- ordered Ge0.75Si0.25C [Pm]: PET-OMAD-S (machine-learned potential) formation energy per atom 0.7 eV per atom